Calculated properties

crystal & space group & case & theory & remark & result \\
\hline
Mg2ZrRh4Ge & P4/mmm & - & SevenNet-0 (machine-learned potential) & - & volume per atom 16 A^3/atom \\
W5Mo4 & I4/mmm & biaxially strained by -2% in the (100) plane & HISS & - & volume per atom 15 A^3/atom \\
Ga2BP3 & Imm2 & on the lattice of Al2BP3 & PBEsol & - & theoretical minimum direct energy gap 1.031 eV \\
WAsO4 & Amm2 & - & r2SCAN & doubtful: two programs disagree under PBEsol & mean nearest-neighbor separation 1.809 Å; a 6.497 Å \\
TaNbTi2C2 & P3m1 & - & PBEsol & - & lowest q = 0 optical phonon frequency ν_opt (minus sign if imaginary) -83.84 cm⁻¹ \\
Sn4SiGe5 & R3m & - & PET-OMat-S (machine-learned potential) & - & elastic stiffness constant C44 26.46 GPa; highest Γ-point phonon frequency of the simulation cell 351.0 cm⁻¹; mixing energy relative to Sn2Si3 and Sn2Ge3 in the R3m structure 6.781 meV per atom; Poisson's ratio from the Hill-averaged bulk and shear moduli 0.244; Vickers hardness (empirical model) 4.449 GPa; polycrystalline longitudinal elastic wave velocity vl 4.140 km/s \\
CoSe2 & Pnnm & same cell size and shape as CoTe2 & PBEsol & - & mean nearest-neighbor separation 2.538 Å; average of the 3 shortest interatomic distances from the Se site 2.560 Å \\
TaW2N3 & R32 & - & PET-OMat-S (machine-learned potential) & - & lowest q = 0 optical phonon frequency ν_opt (minus sign if imaginary) 154.4 cm⁻¹ \\
Hf2Mo & Cmcm & - & MACE-MPA-0 (machine-learned potential) & - & bulk modulus K 144 GPa \\
In4Ga3P7 & R3m & - & PBEsol & doubtful & mean electronic dielectric constant ε∞ 11.34; κl,avg (300 K) 26.42 W/m-K; phonon thermal conductivity perpendicular to the c-axis at room temperature 28.86 W/m-K; κL along the c axis at room temperature 21.53 W/m-K; isotopically pure lattice thermal conductivity κ_pure at room temperature, averaged over x, y and z 26.89 W/m-K; direction-averaged n(0) 3.368 \\
MnCo & Pmma & pressurized to 2 GPa & HSE12 & - & lowest q = 0 optical phonon frequency ν_opt (minus sign if imaginary) 163.3 cm⁻¹ \\
In2Ga2As3Sb & P3m1 & at 1 GPa & SevenNet-0 (machine-learned potential) & - & lowest q = 0 optical phonon frequency ν_opt (minus sign if imaginary) 27.80 cm⁻¹ \\